Calculated properties

## tetragonal GaPd12La3 (P4/mmm, #123)
r²SCAN results
interband ε2 (3 eV): 19
interband ε2 (5 eV): 10

## orthorhombic Sn2InIr (Cmcm, #63)
r²SCAN results
interband ε2 (3 eV): 20
interband ε2 (5 eV): 12

## orthorhombic CuCaP2 (Fmm2, #42)
r²SCAN results
interband ε2 (0.5 eV): 31
interband ε2 (0.75 eV): 17
interband ε2 (1 eV): 15
interband ε2 (1.25 eV): 14
interband ε2 (1.5 eV): 12
interband ε2 (2 eV): 5.6

## cubic GaPdYCa (F-43m, #216)
r²SCAN results
interband ε2 (0.5 eV): 34
interband ε2 (0.75 eV): 11
interband ε2 (1 eV): 4.9
interband ε2 (1.25 eV): 3.7
interband ε2 (1.5 eV): 3.6
interband ε2 (2 eV): 5.0

## YCu4In8 (I4/mmm)
r²SCAN results
interband ε2 (3 eV): 11
interband ε2 (5 eV): 4.8

## tetragonal SnPdNiLaSb (P4/nmm, #129)
r²SCAN results
interband ε2 (0.5 eV): 39
interband ε2 (0.75 eV): 31
interband ε2 (1 eV): 22
interband ε2 (1.25 eV): 15
interband ε2 (1.5 eV): 14
interband ε2 (2 eV): 12

## tetragonal IrLaBN (P4/nmm, #129)
r²SCAN results
interband ε2 (0.5 eV): 5.1
interband ε2 (0.75 eV): 9.0
interband ε2 (1 eV): 8.4
interband ε2 (1.25 eV): 9.0
interband ε2 (1.5 eV): 8.6
interband ε2 (2 eV): 11

## monoclinic Pd2Nb4Ta5 (C2/m, #12)
r²SCAN results
interband ε2 (0.5 eV): 129
interband ε2 (0.75 eV): 90
interband ε2 (1 eV): 63
interband ε2 (1.25 eV): 47
interband ε2 (1.5 eV): 36
interband ε2 (2 eV): 26

## orthorhombic PdCsH2 (Cmcm, #63)
r²SCAN results
interband ε2 (0.5 eV): 0.01
interband ε2 (0.75 eV): 0.01
interband ε2 (1 eV): 0.01
interband ε2 (1.25 eV): 0.07
interband ε2 (1.5 eV): 0.03
interband ε2 (2 eV): 0.98

## TiFe6Ga (P4/mmm)
r²SCAN results
interband ε2 (3 eV): 17
interband ε2 (5 eV): 7.0

## cubic Ga12PdHo4 (Im-3m, #229)
r²SCAN results
interband ε2 (0.5 eV): 117
interband ε2 (0.75 eV): 74
interband ε2 (1 eV): 57
interband ε2 (1.25 eV): 47
interband ε2 (1.5 eV): 37
interband ε2 (2 eV): 28

## ScZrPd2Sn2 (R3m)
r²SCAN results
interband ε2 (3 eV): 15
interband ε2 (5 eV): 9.6

## B2 WTa
r²SCAN results
interband ε2 (0.5 eV): 16
interband ε2 (0.75 eV): 16
interband ε2 (1 eV): 19
interband ε2 (1.25 eV): 21
interband ε2 (1.5 eV): 22
interband ε2 (2 eV): 14

## rhombohedral Sn3TeSe8 (R-3m, #166)
r²SCAN+rVV10 results
interband ε2 (3 eV): 15
interband ε2 (5 eV): 9.9

## orthorhombic Zn3Sr2Ge (Fmmm, #69)
r²SCAN results
interband ε2 (3 eV): 7.2
interband ε2 (5 eV): 4.9

## Y2NiGa2 (C2/m)
r²SCAN results
interband ε2 (3 eV): 10
interband ε2 (5 eV): 8.1